formula & symmetry & system & method & remark & m$_e$* [m0] \\
\hline
scheelite-type barium tungstate & - & [001]–[110] shear strain: +4.5% & r2SCAN & doubtful & 1.73 \\
SrMg2Sb2O8 & P-3 & - & mBJ & - & 0.69 \\
InPS & C2/m & - & rev-vdW-DF2 & - & 0.23 \\
Al$_2$TaNbO$_8$ & Cm & ε$_{biax}$ = -3% in the (100) plane, all other strains zero & r2SCAN & - & 1.54 \\